O-site H (H_O) in an amorphous InGaZnO4 model cooled at 3 K/ps (defect charge -1, H bridging two Zn at 1.65 and 1.89 Å, H to nearest O 2.58 Å) was studied in DFT (r2SCAN) (remark: a learned potential made the glass; this method's wavenumbers just missed their lab check), where its highest harmonic wavenumber of H equals 1508 cm-1 and its Bader charge on H equals -0.46 e.